amorphous Ga-Zn-O with Ga:Zn = 1:2, Ga atom (bonded to 5 O; 3.10 Å from the defect) at an O vacancy (charge 0; the missing O was bonded to 3 Ga and 1 Zn; nearest metals Ga at 1.6 Å, Ga at 1.7 Å, Ga at 2.1 Å, Zn at 2.4 Å and Ga at 3.1 Å); r²SCAN (remark: such values missed their lab check; a learned potential made the glass; the sign means little, as η is near 1); quadrupole coupling C_Q of ⁷¹Ga -11.2 MHz; field-gradient asymmetry η 0.90
amorphous In-Ga-O with In:Ga = 1:5, Ga atom (neighbours O at 1.85, 1.92, 1.92 and 2.04 Å; H at 1.71 Å; nearest metal Ga at 2.91 Å; 1.71 Å from the defect) at interstitial H (charge -1; as H on metal; nearest metals Ga at 1.7 Å, In at 1.8 Å, Ga at 2.3 Å, In at 2.8 Å and Ga at 3.6 Å); LAK on r2SCAN geometries (remark: such values missed their lab check; a learned potential made the glass; usually not the lowest form at this charge); quadrupole coupling C_Q of ⁷¹Ga 9.5 MHz; field-gradient asymmetry η 0.21
amorphous In-Ga-O with In:Ga = 2:1, Ga atom (bonded to 4 O; 3.03 Å from the defect) at interstitial H (charge -1; as a hydroxyl; nearest metals Ga at 2.3 Å, Ga at 2.4 Å, In at 2.6 Å, In at 2.8 Å and Ga at 3.0 Å); HSE06 on r2SCAN geometries (remark: such values missed their lab check; a learned potential made the glass; it may ionize in a larger cell; metals trap two of the electrons, and in HSE06 such forms are almost never as stable as charge +1; includes a lasting rearrangement of the glass); quadrupole coupling C_Q of ⁷¹Ga 24.3 MHz
amorphous In-Ga-Zn-O (In:Ga:Zn = 1:3:6), Ga atom (bonded to 5 O at 1.90 to 1.98 Å), defect-free, quenched sample 6; r²SCAN (remark: such values missed their lab check; a learned potential made the glass); quadrupole coupling C_Q of ⁷¹Ga 7.5 MHz; field-gradient asymmetry η 0.49
amorphous In-Ga-Zn-O (In:Ga:Zn = 1:1:4), Ga atom (bonded to 4 O at 1.82 to 1.88 Å), defect-free, quenched sample 5; r²SCAN (remark: such values missed their lab check; a learned potential made the glass); quadrupole coupling C_Q of ⁷¹Ga 10.7 MHz; field-gradient asymmetry η 0.82
amorphous In-Ga-Zn-O (In:Ga:Zn = 2:3:1), Ga atom (bonded to 4 O at 1.82 to 1.87 Å), defect-free, quenched sample 8; HSE06 on r2SCAN geometries (remark: such values missed their lab check; a learned potential made the glass); quadrupole coupling C_Q of ⁷¹Ga 17.3 MHz
amorphous In-Ga-Zn-O (In:Ga:Zn = 2:1:3), Ga atom (bonded to 4 O; 3.69 Å from the defect) at an O vacancy holding two H (charge 0; as two H on metals; the missing O was bonded to 2 In and 2 Zn; nearest metals In at 2.2 Å, In at 2.2 Å, Zn at 2.4 Å, Zn at 3.1 Å and Zn at 3.1 Å); r²SCAN (remark: such values missed their lab check; a learned potential made the glass); quadrupole coupling C_Q of ⁷¹Ga 8.3 MHz; field-gradient asymmetry η 0.59
InGaZnO4 quenched into the amorphous state at 3 K ps⁻¹, Ga atom (bonded to 4 O at 1.80 to 1.89 Å), defect-free, quenched sample 6; HSE06 on r2SCAN geometries (remark: such values missed their lab check; a learned potential made the glass); quadrupole coupling C_Q of ⁷¹Ga 22.2 MHz
amorphous In-Ga-Zn oxide (In:Ga:Zn = 1:2:1), Ga atom (with a share of the trapped electrons; neighbours O at 1.88, 1.92 and 1.98 Å; nearest metal Ga at 2.47 Å; 1.63 Å from the defect) at an O vacancy (charge 0; the missing O was bonded to 1 In and 2 Ga; nearest metals Ga at 1.6 Å, Ga at 1.6 Å, In at 2.9 Å, Ga at 3.1 Å and Zn at 3.1 Å); HSE06 on r2SCAN geometries (remark: such values missed their lab check; a learned potential made the glass); quadrupole coupling C_Q of ⁷¹Ga -28.4 MHz; field-gradient asymmetry η 0.84
amorphous In-Ga-O with In:Ga = 1:2, Ga atom (bonded to 4 O; 3.23 Å from the defect) at interstitial H (charge +1; as a hydroxyl; nearest metals Ga at 2.4 Å, Ga at 2.5 Å, In at 3.0 Å, Ga at 3.2 Å and Ga at 3.3 Å); r²SCAN (remark: such values missed their lab check; a learned potential made the glass; includes a lasting rearrangement of the glass); quadrupole coupling C_Q of ⁷¹Ga 17.1 MHz; field-gradient asymmetry η 0.59
amorphous In-Ga-O with In:Ga = 3:1, Ga atom (bonded to 4 O; 3.99 Å from the defect) at an O vacancy (charge 0; the missing O was bonded to 2 In and 2 Ga; nearest metals Ga at 1.7 Å, In at 2.3 Å, Ga at 2.4 Å, In at 2.5 Å and Ga at 3.5 Å); r²SCAN (remark: such values missed their lab check; a learned potential made the glass; the structure isn't a minimum in HSE06; it may ionize in a larger cell); quadrupole coupling C_Q of ⁷¹Ga -10.6 MHz; field-gradient asymmetry η 0.83
amorphous Ga-Zn oxide (Ga:Zn = 2:1), Ga atom (bonded to 4 O; 3.00 Å from the defect) at interstitial H (charge +1; as a hydroxyl; nearest metals Ga at 2.4 Å, Zn at 2.5 Å, Zn at 2.6 Å, Ga at 2.7 Å and Ga at 3.0 Å); HSE06 on r2SCAN geometries (remark: such values missed their lab check; a learned potential made the glass; includes a lasting rearrangement of the glass); quadrupole coupling C_Q of ⁷¹Ga -7.1 MHz
amorphous In-Ga-Zn oxide (In:Ga:Zn = 10:1:1), Ga atom (bonded to 4 O; 3.83 Å from the defect) at an O vacancy with one H 2.3 Å away (charge -1; as H on metal; the missing O was bonded to 3 In; the metals nearest to the vacant site are In at 1.5 Å, In at 1.9 Å, In at 2.3 Å, In at 3.1 Å and In at 3.5 Å); HSE06 on r2SCAN geometries (remark: such values missed their lab check; a learned potential made the glass; it may ionize in a larger cell; metals trap two of the electrons, and in HSE06 such forms are almost never as stable as charge +1; the sign means little, as η is near 1); quadrupole coupling C_Q of ⁷¹Ga 14.7 MHz
amorphous In-Ga-Zn-O (In:Ga:Zn = 5:1:3), Ga atom (bonded to 5 O; 3.67 Å from the defect) at an O vacancy holding one H (charge -1; as H on metal; the missing O was bonded to 3 In and 1 Zn; nearest metals In at 1.6 Å, In at 2.0 Å, Zn at 2.1 Å, In at 2.7 Å and In at 3.4 Å); LAK on r2SCAN geometries (remark: such values missed their lab check; a learned potential made the glass; it may ionize in a larger cell; metals trap two of the electrons, and in HSE06 such forms are almost never as stable as charge +1); quadrupole coupling C_Q of ⁷¹Ga -25.0 MHz
amorphous In-Ga-Zn-O (In:Ga:Zn = 1:4:1), Ga atom (bonded to 4 O; 3.45 Å from the defect) at an O vacancy holding one H (charge -1; as H on metal; the missing O was bonded to 3 Ga; nearest metals Ga at 1.6 Å, Ga at 1.7 Å, Ga at 2.1 Å, Ga at 3.4 Å and Ga at 3.5 Å); HSE06 on r2SCAN geometries (remark: such values missed their lab check; a learned potential made the glass; metals trap two of the electrons, and in HSE06 such forms are almost never as stable as charge +1; the sign means little, as η is near 1); quadrupole coupling C_Q of ⁷¹Ga 9.7 MHz
amorphous In-Ga-Zn-O (In:Ga:Zn = 1:3:2), Ga atom (bonded to 4 O; 3.25 Å from the defect) (the highest in coupling of 3 such) at interstitial H (charge -1; as a hydroxyl; nearest metals Ga at 2.4 Å, Zn at 2.4 Å, In at 2.7 Å, Ga at 3.0 Å and Ga at 3.0 Å); r²SCAN (remark: such values missed their lab check; a learned potential made the glass; metals trap two of the electrons, and in HSE06 such forms are almost never as stable as charge +1; the sign means little, as η is near 1); quadrupole coupling C_Q of ⁷¹Ga 20.6 MHz; field-gradient asymmetry η 0.95
amorphous In-Ga-Zn oxide (In:Ga:Zn = 3:1:2), Ga atom (bonded to 4 O; 3.53 Å from the defect) at an O vacancy holding one H (charge -1; as H on metal; the missing O was bonded to 1 In and 2 Zn; nearest metals Zn at 1.8 Å, Zn at 2.0 Å, In at 2.1 Å, In at 3.3 Å and Ga at 3.4 Å); HSE06 on r2SCAN geometries (remark: such values missed their lab check; a learned potential made the glass; it may ionize in a larger cell; metals trap two of the electrons, and in HSE06 such forms are almost never as stable as charge +1); quadrupole coupling C_Q of ⁷¹Ga 12.9 MHz
amorphous Ga-Zn-O with Ga:Zn = 5:1, Ga atom (bonded to 5 O at 1.90 to 1.96 Å), defect-free, quenched sample 8; HSE06 on r2SCAN geometries (remark: such values missed their lab check; a learned potential made the glass); quadrupole coupling C_Q of ⁷¹Ga 21.1 MHz
amorphous Ga-Zn-O with Ga:Zn = 1:5, Ga atom (bonded to 4 O; 3.51 Å from the defect) at interstitial H (charge -1; as H on metal; nearest metals Zn at 1.6 Å, Zn at 1.7 Å, Ga at 3.3 Å, Zn at 3.4 Å and Zn at 3.5 Å); r²SCAN (remark: such values missed their lab check; a learned potential made the glass; usually not the lowest form at this charge; includes a lasting rearrangement of the glass); quadrupole coupling C_Q of ⁷¹Ga 14.2 MHz; field-gradient asymmetry η 0.50
amorphous In-Ga-Zn-O (In:Ga:Zn = 1:1:2), Ga atom (bonded to 4 O and 1 H; to 5 O without the defect; 2.02 Å from the defect) at an O vacancy with one H 3.1 Å away (charge -1; as H on metal; the missing O was bonded to 1 In, 1 Ga and 2 Zn; the metals nearest to the vacant site are In at 1.7 Å, In at 2.1 Å, Zn at 2.2 Å, Ga at 2.7 Å and Zn at 3.2 Å); LAK on r2SCAN geometries (remark: such values missed their lab check; a learned potential made the glass; metals trap two of the electrons, and in HSE06 such forms are almost never as stable as charge +1; includes a lasting rearrangement of the glass); quadrupole coupling C_Q of ⁷¹Ga -28.9 MHz
amorphous In-Ga-Zn-O (In:Ga:Zn = 3:2:1), Ga atom (bonded to 4 O; 3.77 Å from the defect) at interstitial H (charge -1; as a hydroxyl; nearest metals Ga at 2.6 Å, In at 2.7 Å, In at 2.8 Å, In at 3.0 Å and In at 3.4 Å); r²SCAN (remark: such values missed their lab check; a learned potential made the glass; it may ionize in a larger cell; metals trap two of the electrons, and in HSE06 such forms are almost never as stable as charge +1); quadrupole coupling C_Q of ⁷¹Ga 15.3 MHz; field-gradient asymmetry η 0.19
amorphous Ga2O3, Ga atom (bonded to 4 O; 3.38 Å from the defect) at an O vacancy holding one H (charge +1; as H on metal; the missing O was bonded to 3 Ga; nearest metals Ga at 1.7 Å, Ga at 2.1 Å, Ga at 2.3 Å, Ga at 3.3 Å and Ga at 3.3 Å); r²SCAN (remark: such values missed their lab check; a learned potential made the glass); quadrupole coupling C_Q of ⁷¹Ga -11.8 MHz; field-gradient asymmetry η 0.71
amorphous Ga-Zn oxide (Ga:Zn = 1:1), Ga atom (bonded to 4 O; 2.98 Å from the defect) at an O vacancy (charge +2; the missing O was bonded to 2 Ga and 1 Zn; nearest metals Ga at 3.0 Å, Zn at 3.0 Å, Ga at 3.0 Å, Ga at 3.0 Å and Ga at 3.7 Å); LAK on r2SCAN geometries (remark: such values missed their lab check; a learned potential made the glass; includes a lasting rearrangement of the glass); quadrupole coupling C_Q of ⁷¹Ga 15.9 MHz
amorphous In-Ga-Zn oxide (In:Ga:Zn = 4:1:1), Ga atom (bonded to 4 O; 3.60 Å from the defect) at an O vacancy holding one H (charge +1; as H on metal; the missing O was bonded to 2 In, 1 Ga and 1 Zn; nearest metals Ga at 1.6 Å, Zn at 2.1 Å, In at 2.4 Å, In at 2.5 Å and Ga at 3.2 Å); HSE06 on r2SCAN geometries (remark: such values missed their lab check; a learned potential made the glass; the sign means little, as η is near 1); quadrupole coupling C_Q of ⁷¹Ga -9.3 MHz
amorphous In-Ga-O with In:Ga = 1:1, Ga atom (bonded to 4 O; 2.82 Å from the defect) at an O vacancy holding one H (charge +1; as H on metal; the missing O was bonded to 1 In and 2 Ga; nearest metals Ga at 1.9 Å, In at 2.3 Å, Ga at 2.8 Å, In at 3.5 Å and In at 3.6 Å); LAK on r2SCAN geometries (remark: such values missed their lab check; a learned potential made the glass); quadrupole coupling C_Q of ⁷¹Ga 23.0 MHz